| formula | space group | case | theory | remark | result | measured |
|---|---|---|---|---|---|---|
| MnFeNi₂(110) | Pmmm | 8.3 Å film | PBE | - | density of states within about 0.2 eV of the Fermi level 0.727 states/eV per atom; spin polarisation near the Fermi level -48.73 %; largest spin moment on one atom 3.738 μB | - |
| B20 NiSi(001) | - | 6.7 Å film | PBEsol | - | density of states within about 0.2 eV of the Fermi level 0.375 states/eV per atom | - |
| epsilon-TiO(101̄1) | - | 9.5 Å film | LDA | - | density of states within about 0.2 eV of the Fermi level 0.472 states/eV per atom | - |
| Heusler VMn₂Al | Fm3̄m | - | PBEsol | doubtful | density of states within about 0.2 eV of the Fermi level 0.716 states/eV per atom; mean Fermi velocity 2.227 10⁵ m/s; spin polarisation near the Fermi level -91.20 %; largest spin moment on one atom 1.288 μB | ordered moment = 1.5 μB (L21, for Mn, 298 K, neutron powder diffraction) |
| PtNiGe₂(010) | Pmc2₁ | 6.1 Å film | r2SCAN+rVV10 | - | density of states within about 0.2 eV of the Fermi level 0.609 states/eV per atom | - |
| CoNi₂Si₆(001) | Immm | 22.7 Å film | PBEsol | - | density of states within about 0.2 eV of the Fermi level 0.163 states/eV per atom | - |
| Li₅In₄(0001) | P3̄m1 | 8.8 Å film | r2SCAN | - | density of states within about 0.2 eV of the Fermi level 0.247 states/eV per atom | - |
| WGeSi | - | thin film exposing the (100) face, about 8 Å thick, with C for the outermost Ge | PBEsol | - | density of states within about 0.2 eV of the Fermi level 0.468 states/eV per atom | - |
| YRu2Si2 | I4/mmm | (100) surface, 4.1 Å film | PBE | - | density of states within about 0.2 eV of the Fermi level 0.896 states/eV per atom | - |
| ZrCuSiAs(100) | P4/nmm | 7.3 Å film | WC | - | density of states within about 0.2 eV of the Fermi level 0.520 states/eV per atom | - |
| Hf2TiCN2 | P-3m1 | - | MS2 | - | density of states within about 0.2 eV of the Fermi level 0.334 states/eV per atom | - |
| RuNiAl₃(110) | I4mm | 4.3 Å film | r2SCAN | - | density of states within about 0.2 eV of the Fermi level 0.534 states/eV per atom | - |